DFT results

amorphous In-Ga-Zn-O (In:Ga:Zn = 2:3:1), In atom (bonded to 5 O at 2.08 to 2.27 Å), quenched structure 7, no defects | DFT (r2SCAN) (remark: such values missed their lab check, which had only other elements; a learned potential made the glass) | ¹¹⁵In quadrupolar coupling constant C_Q 320 MHz | electric field gradient asymmetry parameter 0.63
amorphous In-Ga-Zn oxide (In:Ga:Zn = 5:1:6), In atom (bonded to 6 O; 3.57 Å from the defect) at an O vacancy with one H 2.7 Å away (charge -1; as H on metal; the missing O was bonded to 1 In and 3 Zn; the metals nearest to the vacant site are Zn at 1.6 Å, Zn at 1.8 Å, In at 2.0 Å, Zn at 2.2 Å and Zn at 3.1 Å) | LAK on r2SCAN geometries (remark: such values missed their lab check, which had only other elements; a learned potential made the glass; it may ionize in a larger cell; metals trap two of the electrons, and in HSE06 such forms are almost never as stable as charge +1) | ¹¹⁵In quadrupolar coupling constant C_Q 144 MHz
amorphous In-Ga-Zn-O (In:Ga:Zn = 4:1:1), In atom (bonded to 5 O; to 6 O without the defect; 4.00 Å from the defect) at an O vacancy (charge 0; the missing O was bonded to 2 In, 1 Ga and 1 Zn; nearest metals Zn at 1.7 Å, Ga at 2.0 Å, In at 2.4 Å, In at 2.6 Å and Ga at 3.2 Å) | HSE06 on r2SCAN geometries (remark: such values missed their lab check, which had only other elements; a learned potential made the glass) | ¹¹⁵In quadrupolar coupling constant C_Q 245 MHz
amorphous In-Ga-Zn-O (In:Ga:Zn = 3:1:1), In atom (bonded to 5 O and 1 H; to 5 O without the defect; 2.29 Å from the defect) at interstitial H (charge -1; as H on metal; nearest metals Zn at 1.6 Å, In at 1.9 Å, In at 2.3 Å, Zn at 3.0 Å and Zn at 3.5 Å) | DFT (r2SCAN) (remark: such values missed their lab check, which had only other elements; a learned potential made the glass; usually not the lowest form at this charge) | ¹¹⁵In quadrupolar coupling constant C_Q -183 MHz | electric field gradient asymmetry parameter 0.49
amorphous In-Ga-Zn-O (In:Ga:Zn = 3:2:1), In atom (bonded to 6 O; 3.81 Å from the defect) at an O vacancy (charge +2; the missing O was bonded to 4 In; nearest metals In at 2.4 Å, In at 2.4 Å, In at 2.6 Å, In at 2.7 Å and Ga at 3.3 Å) | LAK on r2SCAN geometries (remark: such values missed their lab check, which had only other elements; a learned potential made the glass; includes a lasting rearrangement of the glass) | ¹¹⁵In quadrupolar coupling constant C_Q -336 MHz
amorphous In-Zn mixed oxide with a molar In-to-Zn ratio of 1:1, In atom (bonded to 5 O; to 6 O without the defect; 1.86 Å from the defect) at an O vacancy with one H 3.4 Å away (charge -1; as H on metal; the missing O was bonded to 3 In and 1 Zn; the metals nearest to the vacant site are Zn at 1.6 Å, In at 1.9 Å, In at 1.9 Å, In at 2.8 Å and In at 3.4 Å) | LAK on r2SCAN geometries (remark: such values missed their lab check, which had only other elements; a learned potential made the glass; it may ionize in a larger cell; metals trap two of the electrons, and in HSE06 such forms are almost never as stable as charge +1) | ¹¹⁵In quadrupolar coupling constant C_Q -158 MHz
amorphous In-Zn oxide (In:Zn = 1:3), In atom (bonded to 6 O; to 5 O without the defect; 3.40 Å from the defect) at an O vacancy (charge +2; the missing O was bonded to 4 Zn; nearest metals Zn at 1.5 Å, Zn at 1.9 Å, Zn at 2.8 Å, Zn at 2.9 Å and Zn at 3.0 Å) | DFT (r2SCAN) (remark: such values missed their lab check, which had only other elements; a learned potential made the glass; includes a lasting rearrangement of the glass) | ¹¹⁵In quadrupolar coupling constant C_Q -219 MHz | electric field gradient asymmetry parameter 0.55
amorphous In-Ga-Zn-O (In:Ga:Zn = 3:1:2), In atom (bonded to 5 O; 2.69 Å from the defect) at interstitial H (charge -1; as a hydroxyl; nearest metals Ga at 2.4 Å, Ga at 2.5 Å, In at 2.6 Å, In at 2.7 Å and Zn at 3.2 Å) | HSE06 on r2SCAN geometries (remark: such values missed their lab check, which had only other elements; a learned potential made the glass; it may ionize in a larger cell; metals trap two of the electrons, and in HSE06 such forms are almost never as stable as charge +1; the sign means little, as η is near 1) | ¹¹⁵In quadrupolar coupling constant C_Q 216 MHz
amorphous In-Zn mixed oxide with a molar In-to-Zn ratio of 5:1, In atom (bonded to 5 O; to 6 O without the defect; 2.15 Å from the defect) at an O vacancy (charge 0; the missing O was bonded to 3 In and 1 Zn; nearest metals In at 2.0 Å, In at 2.2 Å, In at 2.5 Å, Zn at 3.3 Å and In at 3.5 Å) | LAK on r2SCAN geometries (remark: such values missed their lab check, which had only other elements; a learned potential made the glass; it may ionize in a larger cell) | ¹¹⁵In quadrupolar coupling constant C_Q -214 MHz
amorphous In-Ga mixed oxide with a molar In-to-Ga ratio of 1:5, In atom (bonded to 5 O; 3.12 Å from the defect) at interstitial H (charge -1; as a hydroxyl; nearest metals Ga at 2.6 Å, Ga at 2.7 Å, Ga at 2.8 Å, Ga at 2.9 Å and Ga at 3.0 Å) | HSE06 on r2SCAN geometries (remark: such values missed their lab check, which had only other elements; a learned potential made the glass; metals trap two of the electrons, and in HSE06 such forms are almost never as stable as charge +1; includes a lasting rearrangement of the glass) | ¹¹⁵In quadrupolar coupling constant C_Q -160 MHz
amorphous In-Ga-Zn-O (In:Ga:Zn = 2:1:3), In atom (bonded to 6 O; 2.46 Å from the defect) at interstitial H (charge -1; as a hydroxyl; nearest metals In at 2.3 Å, In at 2.5 Å, Zn at 2.5 Å, Zn at 2.6 Å and Zn at 2.7 Å) | LAK on r2SCAN geometries (remark: such values missed their lab check, which had only other elements; a learned potential made the glass; metals trap two of the electrons, and in HSE06 such forms are almost never as stable as charge +1) | ¹¹⁵In quadrupolar coupling constant C_Q -216 MHz
In$_{2}$O$_{3}$ in the amorphous phase, In atom (bonded to 5 O; to 6 O without the defect; 2.20 Å from the defect) at an O vacancy (charge +2; the missing O was bonded to 3 In; nearest metals In at 2.1 Å, In at 2.2 Å, In at 2.4 Å, In at 2.8 Å and In at 3.3 Å) | HSE06 on r2SCAN geometries (remark: such values missed their lab check, which had only other elements; a learned potential made the glass) | ¹¹⁵In quadrupolar coupling constant C_Q -91 MHz
amorphous In-Ga mixed oxide with a molar In-to-Ga ratio of 2:1, In atom (bonded to 6 O; 3.88 Å from the defect) at interstitial H (charge -1; as a hydroxyl; nearest metals Ga at 2.3 Å, In at 2.4 Å, In at 2.5 Å, In at 2.7 Å and In at 2.8 Å) | DFT (r2SCAN) (remark: such values missed their lab check, which had only other elements; a learned potential made the glass; it may ionize in a larger cell; metals trap two of the electrons, and in HSE06 such forms are almost never as stable as charge +1; the sign means little, as η is near 1) | ¹¹⁵In quadrupolar coupling constant C_Q 159 MHz | electric field gradient asymmetry parameter 0.97
amorphous In-Ga-Zn-O (In:Ga:Zn = 10:1:1), In atom (neighbours O at 2.08, 2.10, 2.17, 2.18, 2.26 and 2.27 Å; nearest metal Zn at 3.01 Å; 2.6 Å from the defect) at interstitial H (charge +1; as a hydroxyl; nearest metals In at 2.6 Å, In at 2.6 Å, Zn at 2.7 Å, In at 2.8 Å and In at 3.3 Å) | LAK on r2SCAN geometries (remark: such values missed their lab check, which had only other elements; a learned potential made the glass) | ¹¹⁵In quadrupolar coupling constant C_Q -204 MHz | electric field gradient asymmetry parameter 0.42
amorphous In-Zn mixed oxide with a molar In-to-Zn ratio of 1:2, In atom (bonded to 5 O at 2.09 to 2.21 Å), quenched structure 3, no defects | HSE06 on r2SCAN geometries (remark: such values missed their lab check, which had only other elements; a learned potential made the glass) | ¹¹⁵In quadrupolar coupling constant C_Q 225 MHz
amorphous In-Ga-Zn oxide (In:Ga:Zn = 2:1:2), In atom (bonded to 5 O; to 4 O without the defect; 2.49 Å from the defect) at an O vacancy (charge +2; the missing O was bonded to 2 In and 1 Ga; nearest metals Ga at 2.0 Å, In at 2.2 Å, In at 2.5 Å, Ga at 3.3 Å and Zn at 3.6 Å) | DFT (r2SCAN) (remark: such values missed their lab check, which had only other elements; a learned potential made the glass; includes a lasting rearrangement of the glass; the sign means little, as η is near 1) | ¹¹⁵In quadrupolar coupling constant C_Q 281 MHz | electric field gradient asymmetry parameter 0.98
amorphous In-Ga-Zn-O (In:Ga:Zn = 1:2:1), In atom (bonded to 5 O at 2.01 to 2.19 Å), quenched structure 5, no defects | HSE06 on r2SCAN geometries (remark: such values missed their lab check, which had only other elements; a learned potential made the glass) | ¹¹⁵In quadrupolar coupling constant C_Q 253 MHz
non-crystalline InGaZnO$_{4}$ formed by cooling at 3 kelvin per picosecond, In atom (bonded to 5 O; 3.81 Å from the defect) at interstitial H (charge -1; as H on metal; nearest metals Zn at 1.6 Å, Ga at 1.7 Å, Zn at 3.0 Å, Ga at 3.2 Å and In at 3.3 Å) | HSE06 on r2SCAN geometries (remark: such values missed their lab check, which had only other elements; a learned potential made the glass; usually not the lowest form at this charge) | ¹¹⁵In quadrupolar coupling constant C_Q -268 MHz
amorphous In-Ga-Zn-O (In:Ga:Zn = 1:1:2), In atom (bonded to 5 O; 2.66 Å from the defect) at interstitial H (charge +1; as a hydroxyl; nearest metals Ga at 2.5 Å, In at 2.7 Å, Zn at 2.7 Å, Zn at 2.7 Å and Zn at 2.9 Å) | DFT (r2SCAN) (remark: such values missed their lab check, which had only other elements; a learned potential made the glass) | ¹¹⁵In quadrupolar coupling constant C_Q 248 MHz | electric field gradient asymmetry parameter 0.89
amorphous In-Ga-Zn-O (In:Ga:Zn = 1:3:6), In atom (bonded to 5 O; 3.75 Å from the defect) at an O vacancy (charge 0; the missing O was bonded to 1 Ga and 3 Zn; nearest metals Ga at 1.6 Å, Zn at 1.7 Å, Zn at 1.8 Å, Zn at 2.7 Å and Zn at 3.0 Å) | DFT (r2SCAN) (remark: such values missed their lab check, which had only other elements; a learned potential made the glass) | ¹¹⁵In quadrupolar coupling constant C_Q 253 MHz | electric field gradient asymmetry parameter 0.69
amorphous In-Ga-Zn-O (In:Ga:Zn = 2:1:1), In atom (bonded to 6 O; 3.62 Å from the defect) at interstitial H (charge -1; as H on metal; nearest metals In at 1.8 Å, In at 2.1 Å, In at 2.8 Å, Ga at 3.1 Å and In at 3.2 Å) | DFT (r2SCAN) (remark: such values missed their lab check, which had only other elements; a learned potential made the glass; usually not the lowest form at this charge) | ¹¹⁵In quadrupolar coupling constant C_Q 161 MHz | electric field gradient asymmetry parameter 0.66
amorphous In-Zn mixed oxide with a molar In-to-Zn ratio of 2:1, In atom (bonded to 5 O at 2.04 to 2.26 Å), quenched structure 5, no defects | HSE06 on r2SCAN geometries (remark: such values missed their lab check, which had only other elements; a learned potential made the glass) | ¹¹⁵In quadrupolar coupling constant C_Q 123 MHz
amorphous In-Ga mixed oxide with a molar In-to-Ga ratio of 1:2, In atom (bonded to 6 O; 3.92 Å from the defect) at an O vacancy holding one H (charge -1; as H on metal; the missing O was bonded to 2 In and 1 Ga; nearest metals In at 1.6 Å, Ga at 1.8 Å, In at 2.5 Å, Ga at 3.1 Å and Ga at 3.3 Å) | HSE06 on r2SCAN geometries (remark: such values missed their lab check, which had only other elements; a learned potential made the glass; metals trap two of the electrons, and in HSE06 such forms are almost never as stable as charge +1) | ¹¹⁵In quadrupolar coupling constant C_Q -163 MHz
amorphous In-Zn mixed oxide with a molar In-to-Zn ratio of 1:5, In atom (bonded to 5 O at 2.02 to 2.26 Å), quenched structure 6, no defects | HSE06 on r2SCAN geometries (remark: such values missed their lab check, which had only other elements; a learned potential made the glass) | ¹¹⁵In quadrupolar coupling constant C_Q -302 MHz